Simulation summary

Formula & Method & Remark & Change in work function at 1/4 ML [eV] \\
\hline
oxygen adlayer on Y(0001) & r2SCAN (VASP, four layers) & may be unconverged & 0.13 \\
O-covered Hf–Nb–Hf(0001) surface & the mean of r2SCAN and BEEF-vdW & may be unconverged & -0.11 \\
oxygen on the (111) face of thorium subjected to -3% strain & the mean of r2SCAN and BEEF-vdW & may be unconverged & 0.00 \\
chemisorbed O on 1 ML Sc/Hf(0001) & HSE06 (VASP, free layers: 2, k points: 12, layers: 4) & may be unconverged & -0.47 \\
O/Co(1 ML)/Rh/Ru(0001) (ε = -4%) & the mean of r2SCAN and BEEF-vdW & may be unconverged & 0.55 \\
oxygen on the (111) face of aluminum subjected to -2% strain & the mean of r2SCAN and BEEF-vdW & may be unconverged & -0.10 \\